DFT results

With r²SCAN+rVV10, we obtain for Ba2Si5Se12 (P1, No. 1) a theoretical density of 4.52 g/cm³, a decomposition energy (negative if stable) of 55 meV/atom and a cohesive energy of the solid of 4.10 eV/atom.
Calculations on CrB2O3F2 (Cmc21) with r²SCAN+rVV10 yield a V/N of 9.6 Å^3/atom.